Computed values

r2SCAN gives Sc₆IrTe₂ (P-62m, hexagonal) an area fraction of {0001} facets in the Wulff shape of 3.3 %. r2SCAN+rVV10 gives DyZn₅ (P6/mmm, hexagonal) an area fraction of {0001} facets in the Wulff shape of 8.8 %. r2SCAN+rVV10 gives Y₁₀Sb₃Te₃ (P-62m, hexagonal) an area fraction of {0001} facets in the Wulff shape of 5.2 %. r2SCAN predicts that Th₂CH₂ (P-3m1, trigonal) has an area fraction of {0001} facets in the Wulff shape of 33.1 %. r2SCAN gives Sc3S4 (P63/m) an area fraction of {0001} facets in the Wulff shape of 1 %. r2SCAN gives barium cadmium tantalate (Ba₃CdTa₂O₉) (P-3m1, trigonal) an area fraction of {0001} facets in the Wulff shape of 0.0 %. r2SCAN+rVV10 predicts that Ti₃Se₄ (P6₃/m, hexagonal) has an area fraction of {0001} facets in the Wulff shape of 0.0 %. r2SCAN predicts that Mg₁₄CdSn (P-6m2, hexagonal) has an area fraction of {0001} facets in the Wulff shape of 25.9 %. r2SCAN+rVV10 predicts that LiLa₂Se₃ (P-3m1, trigonal) has an area fraction of {0001} facets in the Wulff shape of 28.3 %. r2SCAN predicts that BiInO₂ (P6₃/mmc, hexagonal) has an area fraction of {0001} facets in the Wulff shape of 0.5 %. r2SCAN+rVV10 predicts that BaIr₂In₉ (P6/mmm, hexagonal) has an area fraction of {0001} facets in the Wulff shape of 1.8 %. r2SCAN gives PbSb2O6-type SrSb2O6 (P-31m) an area fraction of {0001} facets in the Wulff shape of 10.7 %.